{"formula": "I-43d Bi4Si3O12(110) on R-3c IrF3(10-14)", "xc": "r²SCAN+rVV10 with HSE06 band edges", "remark": "this method missed its lab check", "band offset CBM(Bi4Si3O12) − CBM(IrF3) [eV]": 0.27}
{"formula": "Mn2FeO4", "sg": "C2/c", "xc": "r²SCAN+U", "occupation n_3d per Mn atom": 5.0, "normalized first moment of the occupied Mn 3d projected density of states about the VBM [eV]": -3.53, "occupation n_3d per Fe atom": 5.7, "normalized first moment of the occupied Fe 3d projected density of states about the VBM [eV]": -6.59, "occupation n_2p per O atom": 5.2, "normalized first moment of the occupied O 2p projected density of states about the VBM [eV]": -4.16}
{"formula": "AuSc4TeSe2", "sg": "P2/m", "xc": "r2SCAN meta-GGA", "electric field gradient (EFG) V_zz at gold nuclei [×10²¹ V/m²]": -27.2, "EFG asymmetry parameter η at the Au site": 0.55, "Au NQCC (absolute value) [MHz]": 360, "highest NQR transition frequency for Au [MHz]": 189}
{"formula": "KAuI6", "sg": "P-1", "xc": "r²SCAN+rVV10", "electric field gradient (EFG) V_zz at gold nuclei [×10²¹ V/m²]": 13.4, "EFG asymmetry parameter η at the Au site": 0.49}